Calculations on AgCd₂AlO₄ (P2/m, #10) (in the AgCd₂FeO₄ lattice) with DFT-PBEsol yield a mean nearest-neighbor separation of 2.094 Å and a ⟨dNN⟩ (Al site, 2-fold coordination) of 1.869 Å.
Calculations on PbCdTe₂ (R-3m, #166) (-2.4% uniaxial strain parallel to [0001]) with DFT-r2SCAN yield a lattice parameter a of 4.497 Å, a lattice parameter c of 21.32 Å, a density ρ of 7.668 g/cm3, a mean nearest-neighbor separation of 3.106 Å, a min. Te–1NN distance of 3.063 Å and a longest Te–X distance (X = first-shell neighbor) of 3.234 Å.
Calculations on vacancy-ordered double perovskite cesium hexachlorotellurate(IV) (uniaxial [110] strain of -1.5%, laterally clamped) with PET-MAD-S 1.6 (machine-learned potential) yield a strain energy of 0.551 meV/atom and a uniaxial stress σ (positive in tension) of -0.359 GPa.
With DFT-PBE, we obtain for CaSrCrBiSe₆ (F-43m, #216) a volume of 28.5 Å³/atom.
Calculations on Al₅P₂As₂Sb (I-4m2, #119) (in the Ga₅P₂As₂Sb lattice) with PBEsol0 yield a theoretical min. direct gap of 2.281 eV.
With DFT-r2SCAN, we obtain for RbAlO2 (Fd-3m) (remark: doubtful) a directional harmonic mean hole mass ⟨1/mh*⟩⁻¹ of 1.753 m0.
With DFT-r2SCAN, we obtain for WMoIrCoCu₄ (Amm2, #38) ((001) in-plane biaxial strain of -0.5%) a lattice parameter a of 4.245 Å, a b-axis length of 5.186 Å, a lattice parameter c of 9.359 Å, a density ρ of 12.66 g/cm3, a mean nearest-neighbor separation of 2.478 Å and a min. Mo–1NN distance of 2.469 Å.
Calculations on Mg₄Mn₆O₁₃ (I-43m, #217) with PBE+U yield an E_f of -2.06 eV atom⁻¹.